Ti_Sc in ScCu₂Si₂ [I4/mmm, no. 139] (1 out of 5) was studied in r2SCAN, where its mean density of states in a window of roughly ±0.4 eV centred on EF equals 0.250 states/eV per atom. Neutral V_Sb (next to 5 Ag, 2 In and 2 Sn) in Ag₁₀In₃SnSb₂ [Pm, no. 6] (32-atom host supercell) was studied in HSE06, where its mean density of states in a window of roughly ±0.4 eV centred on EF equals 0.286 states/eV per atom. Bi₃Te₄ [Cmmm, no. 65] was studied in r2SCAN, where its mean density of states in a window of roughly ±0.4 eV centred on EF equals 0.381 states/eV per atom. Within HSE06, Si_Al (2-fold site) in RuAl₅ [I4/mcm, no. 140] (2.5% Si doping) is found to have a mean density of states in a window of roughly ±0.4 eV centred on EF of 0.344 states/eV per atom. A neutral Mo vacancy in YMo6Se8 [R-3] (30-atom cell) was studied in r2SCAN (remark: doubtful: the average over energy may be far from the value at the Fermi level itself, and can even change the other way), where its mean density of states in a window of roughly ±0.4 eV centred on EF equals 0.292 states/eV per atom. Within HSE06, Ag_Pd (site 2 of 3) in Ba₂Pd₄As₃Bi [C222, no. 21] (1 out of 12) is found to have a mean density of states in a window of roughly ±0.4 eV centred on EF of 0.411 states/eV per atom. In3Ga3AsSb5 [Cm] was studied in HSE06, where its mean density of states in a window of roughly ±0.4 eV centred on EF equals 0.040 states/eV per atom. Nb₄Co₅NiAl₂ [Amm2, no. 38] was studied in r2SCAN+rVV10, where its mean density of states in a window of roughly ±0.4 eV centred on EF equals 1.145 states/eV per atom. Zr₅P₂S₄ [R3̄m, no. 166] was studied in rVV10, where its mean density of states in a window of roughly ±0.4 eV centred on EF equals 0.387 states/eV per atom. Within LDA, neutral V_In (next to 4 Ca and 8 In) in Ca₂AgIn₅ [I4/mmm, no. 139] (32-atom host supercell) is found to have a mean density of states in a window of roughly ±0.4 eV centred on EF of 0.516 states/eV per atom. LaCo₄B [P6/mmm, no. 191] was studied in HSE06 (remark: doubtful: it relaxed to a cell whose proportions differ from the given one's by over 8%), where its mean density of states in a window of roughly ±0.4 eV centred on EF equals 0.374 states/eV per atom, its spin polarization ratio near the Fermi energy equals -5.42 % and its maximum spin magnetic moment on a single atom equals 2.136 μ_B. In experiments on Fe0.5Ni0.5 (alloy, Fm-3m), the ordered moment is 2.6 μB (for Fe, neutron diffraction and magnetometry). L10 NiFe [P4/mmm] was studied in optB86b-vdW, where its mean density of states in a window of roughly ±0.4 eV centred on EF equals 0.838 states/eV per atom, its spin polarization ratio near the Fermi energy equals -35.15 % and its maximum spin magnetic moment on a single atom equals 2.592 μ_B.